| Compound | Symmetry | Functional | Result |
|---|---|---|---|
| TiGeAs | P4/nmm | DFT (r2SCAN) | DOS-weighted average of E − EF over occupied As 4s states -10.69 eV; occupation n_4p per As atom 3.6; DOS-weighted average of E − EF over occupied As 4p states -2.86 eV |
| PuICl | P3m1 | r2SCAN+rVV10 | DOS-weighted average of E − EF over occupied Cl 3p states -5.95 eV |